DFT results

Formula  Symmetry  Case  Method  Remark  Result
DyAg3Ga2  P6/mmm  on the lattice of DyCu3Ga2  r²SCAN  doubtful  density of states within about 0.2 eV of the Fermi level 1.159 states/eV per atom; spin polarisation near the Fermi level -67.40 %
tetragonal WPd₃  I4/mmm  +1% [110] uniaxial strain  HSE06  -  density of states within about 0.2 eV of the Fermi level 0.498 states/eV per atom; mean Fermi velocity 5.232 10⁵ m/s; energy relative to the unstrained cell 1.225 meV/atom; uniaxial stress, positive in tension 2.730 GPa
LaZrCo2Si2  P-3m1  -  LDA  -  density of states within about 0.2 eV of the Fermi level 0.822 states/eV per atom
FeB-type TiSi  -  -  WC  -  density of states within about 0.2 eV of the Fermi level 0.311 states/eV per atom
SrTaIr2Al  I-4m2  -  HSE06  -  density of states within about 0.2 eV of the Fermi level 0.530 states/eV per atom
monoclinic Pt₂CoNi  C2/m  -  PBEsol  -  density of states within about 0.2 eV of the Fermi level 1.100 states/eV per atom; mean Fermi velocity 3.208 10⁵ m/s; spin polarisation near the Fermi level -60.06 %; shear modulus (Hill average) 119.2 GPa; Young's modulus (Hill average) 309.5 GPa; largest spin moment on one atom 1.940 μB
orthorhombic Ru₂RhAg  Pmmm  -  PBEsol  -  density of states within about 0.2 eV of the Fermi level 1.241 states/eV per atom; mean Fermi velocity 3.348 10⁵ m/s; shear modulus (Hill average) 118.8 GPa; Young's modulus (Hill average) 304.2 GPa; Poisson's ratio (Hill average) 0.280; longitudinal speed of sound in a polycrystal 5.677 km/s
monoclinic ZrTi₃Si₄  Cm  under uniaxial strain of +2% in the [100] direction, other dimensions fixed  WC  -  density of states within about 0.2 eV of the Fermi level 0.383 states/eV per atom; energy relative to the unstrained cell 4.123 meV/atom; uniaxial stress, positive in tension 4.215 GPa
Sc6Al2CN  Fm-3m  -  r²SCAN  -  density of states within about 0.2 eV of the Fermi level 0.316 states/eV per atom
hexagonal V₂Nb₃N₅  P6̄m2  -  WC  -  density of states within about 0.2 eV of the Fermi level 0.163 states/eV per atom
hexagonal Dy₂Ni₂Te  P6̄m2  -  r²SCAN  -  density of states within about 0.2 eV of the Fermi level 2.580 states/eV per atom; spin polarisation near the Fermi level -81.47 %; largest spin moment on one atom 4.629 μB
rhombohedral Ba₂CuZn  R3m  at p = 4.5 GPa  WC  -  density of states within about 0.2 eV of the Fermi level 0.877 states/eV per atom; mean Fermi velocity 3.485 10⁵ m/s
Ga3AsBi2  P3m1  -  r2SCAN+D3(BJ)  -  density of states within about 0.2 eV of the Fermi level 0.074 states/eV per atom
rhombohedral Sc₂Cu₂C  R3̄m  -  vdW-DF2  -  density of states within about 0.2 eV of the Fermi level 0.387 states/eV per atom
orthorhombic AlPt₂In  Pmm2  -  BEEF-vdW  -  density of states within about 0.2 eV of the Fermi level 0.354 states/eV per atom; mean Fermi velocity 7.625 10⁵ m/s
cubic Hf₃TaO  Pm3̄m  -  HSE06  -  density of states within about 0.2 eV of the Fermi level 0.342 states/eV per atom; shear modulus (Hill average) 97.38 GPa; Young's modulus (Hill average) 245.8 GPa; elastic constant C11 254.1 GPa; elastic constant C12 131.1 GPa; elastic constant C44 132.5 GPa
tetragonal Pb₂HgSnTe₄  P4mm  -  PBEsol  -  density of states within about 0.2 eV of the Fermi level 0.313 states/eV per atom
tetragonal RhCu₅  P4/mmm  -  PBEsol  -  density of states within about 0.2 eV of the Fermi level 0.676 states/eV per atom
tetragonal HfNbCN  P4/mmm  -  LDA  -  density of states within about 0.2 eV of the Fermi level 0.342 states/eV per atom; mean Fermi velocity 8.146 10⁵ m/s
trigonal MgPd₃Cu₂  P3̄m1  -  WC  -  density of states within about 0.2 eV of the Fermi level 0.222 states/eV per atom
tetragonal Y₂ScCu₃  P4/mmm  -  WC  -  density of states within about 0.2 eV of the Fermi level 0.611 states/eV per atom
monoclinic TiTaSi₂  P2/m  fixed TiTaAl₂ cell  r²SCAN  -  density of states within about 0.2 eV of the Fermi level 0.765 states/eV per atom; mean Fermi velocity 4.345 10⁵ m/s
SrAuIn2Ge  I4mm  +0.5% uniaxial strain along [110]  rVV10  -  density of states within about 0.2 eV of the Fermi level 0.290 states/eV per atom; energy relative to the unstrained cell 0.092 meV/atom; uniaxial stress, positive in tension 0.298 GPa
tetragonal ZrSi₂  I4/mmm  -  WC  -  density of states within about 0.2 eV of the Fermi level 0.801 states/eV per atom; mean Fermi velocity 4.693 10⁵ m/s; energy relative to the Cmcm structure 276.9 meV/atom